transition-state theory on HSE06-D3(BJ)//r²SCAN+rVV10 with a ωB97M-V cluster correction predicts that the reaction Br* + H* → HBr(g) (recombinative desorption) at two bonded surface atoms (Ge-Br and Sn-H) on otherwise H-passivated Ge(110) surface (1.36 nm² simulation cell) (remark: r2SCAN+rVV10 missed its lab check on barriers; the products lie above the transition state) has a log10 of the rate coefficient for crossing the barrier, in s⁻¹, at 300 °C of -4.2, a log10 of the rate coefficient for crossing the barrier, in s⁻¹, at 400 °C of -1.6 and a log10 of the rate coefficient for crossing the barrier, in s⁻¹, at 500 °C of 0.3.
r2SCAN gives a Ga-on-Si substitution next to a C-on-Si substitution in alpha-quartz SiO$_2$ (charge -1, C1 symmetry, local vibrational mode: the 2nd highest of 5, in a phonon gap) an angle of the mode eigenvector to the crystallographic c axis at the defect's carbon atom of 55 deg.
LAK on r²SCAN geometries gives a Zn atom (bonded to 4 O and 1 H; to 4 O without the defect; 1.82 Å from the defect) at interstitial H (charge -1; as H on metal; nearest metals Zn at 1.7 Å, Zn at 1.8 Å, Ga at 3.0 Å, Ga at 3.0 Å and Zn at 3.2 Å) in amorphous InGaZnO$_4$ (a-InGaZnO$_4$) (remark: such values missed their lab check; a learned potential made the glass; usually not the lowest form at this charge) a nuclear quadrupole coupling constant C_Q of ⁶⁷Zn of 13.4 MHz.
r²SCAN+rVV10 predicts that Lu-doped wurtzite AlN with Lu on 8.33% of cation sites ((0001) layer biaxially strained by +1%, one quasi-random Al$_{44}$Lu$_4$N$_{48}$ structure, one polar domain) (remark: not checked against measurements) has an elastic stiffness C$_{11}$ of 353 GPa, an elastic stiffness C$_{12}$ of 130 GPa, an elastic stiffness C$_{13}$ of 115 GPa, an elastic stiffness C$_{33}$ of 305 GPa and an elastic stiffness C$_{44}$ of 117 GPa.